Calculated properties

SrFCl (P4/nmm, No. 129), lattice parameters set to BaFCl values; DFT (PBEsol) (remark: doubtful); mean bond length between the Sr site and its 4 nearest neighbours: 2.561 Å